Calculated properties

Calculations on an atomic H overlayer on stepped Rh(211) (15.5 H atoms per nm²) with rev-vdW-DF2 (remark: this method missed its lab check on pure metals) yield an integral adsorption energy per H atom relative to ½ H2(g), negative if exothermic of -0.48 eV.
Calculations on surface-hydroxylated (111)-oriented MgO with 13.1 OH/nm² in bridging positions, modified by adsorption of 8.7 HCl/nm² (simulation cell with a 0.92 nm² cross-section parallel to the surface) with r2SCAN+rVV10 (remark: a rebuilt layer, which a real surface needn't reach; from a provisional projection) yield a bond-averaged Cl-Mg ICOHP for added Cl atoms with Mg coordination number 1 of -1.59 eV and a mean ICOBI per Cl–Mg bond, added Cl with 1 Mg neighbors of 0.22.